Computed values

Be [P63/mmc], (11-20) surface, 15.8 Å slab, with a stepped cut in a cell of 3.57 × 7.84 Å, for the Be atom 1.10 Å below the outermost atom by DFT-r2SCAN -> d_min(Be-Be) 2.182 angstrom